r2SCAN+D4+SOC run on BaLaAgS3 in P21/m, (010) surface, 8.5 Å film (remark: doubtful: it includes the strain energy of another functional's geometry) finished: surface formation energy = 0.88 J/m^2
PET-OMat-S (machine-learned potential) run on stannite CuZn₂InS₄ in I4̄2m, No. 121 finished: Voigt–Reuss–Hill shear modulus = 29.88 GPa, modulus of elasticity (Hill average) = 78.11 GPa, stiffness matrix element C11 = 91.24 GPa, stiffness matrix element C12 = 55.33 GPa, stiffness matrix element C13 = 55.63 GPa, stiffness matrix element C33 = 91.53 GPa
DFT-HSE06 run on Zn₂ZrTiSn₂O₁₀ in Cm, No. 8 (remark: doubtful) finished: conduction-band effective mass = 0.66 m_0
N12-SX run on Rb₂HgGeSe₄ in I4̄, No. 82, (1 0 0) surface, 7.7 Å slab finished: electron affinity χ = 3.19 eV
r2SCAN+D3(BJ)-ATM run on scheelite-type LuVO₄ finished: calculated lowest direct band-gap energy E_dir = 3.081 eV [lab value: LuVO4 (I41/amd): band gap = 3.8 eV (single crystal)]
DFT-HSE06 run on Sr₂MnO₃Cl in P4/nmm, No. 129, (1 0 0) surface, 3.9 Å slab finished: electron affinity χ = 3.52 eV
r2SCAN+D3(BJ) run on Ga₂PSb in I4̄2d, No. 122, (1 1 0) surface, 4.1 Å slab finished: surface formation energy = 0.66 J/m^2
TM run on SrPt₂GaAl in I4̄m2, No. 119, copper-for-platinum substitution, 1 in every 10 substituted (remark: doubtful: it includes the strain energy of another functional's geometry) finished: substitution energy = 1.50 eV
DFT-PBEsol run on V₂In in I4/mmm, No. 139 finished: bulk elastic modulus = 147 GPa
DFT-PBEsol run on Zn₂SnSiN₄ in Pmn2₁, No. 31, (0 1 0) surface, 11.2 Å slab finished: surface formation energy = 1.15 J/m^2
DFT (LDA) run on TiGeTe4, sheet finished: calculated max. energy gap near EF = 0.436 eV, calculated HOMO-LUMO energy gap ΔEHL = 0.436 eV
DFT-PBEsol run on Ca₂Zn₇Ga in P4̄m2, No. 115, neutral zinc vacancy defect (site 1 of 5), supercell of 30 atoms finished: density of states within about 0.4 eV of the Fermi energy = 0.426 states/eV per atom